| Compound | Space group | Method | Result |
|---|---|---|---|
| Au₃GaSn intermetallic | C2/m | r2SCAN meta-GGA | plasma frequency 5.75 eV; rms Fermi velocity 8.94 ×10⁵ m/s; resistivity times mean free path 14.2 ×10⁻¹⁶ Ω m²; lowest plasma frequency 5.35 eV; highest plasma frequency 6.21 eV; resistivity times mean free path along best axis 12.7 ×10⁻¹⁶ Ω m² |
| hafnium cobalt aluminum germanide (Hf₃CoAl₃Ge₂) | P6̄2m | r2SCAN meta-GGA | mean Bader basin volume (Hf) 15.1 Å³; mean Bader basin volume (Co) 25.1 Å³; mean Bader basin volume (Al) 8.9 Å³; mean Bader basin volume (Ge) 25.6 Å³ |
| hafnium rhodium germanide (Hf₄Rh₇Ge₆) | Im3̄m | r2SCAN meta-GGA | volume 15.7 Å³/atom |
| ScNi₂Rh intermetallic | P4/mmm | r2SCAN meta-GGA | elastic constant (C11) 234 GPa; elastic constant (C12) 155 GPa; elastic constant (C13) 131 GPa; elastic constant (C33) 221 GPa; elastic constant (C44) 109 GPa; elastic constant (C66) 98.4 GPa |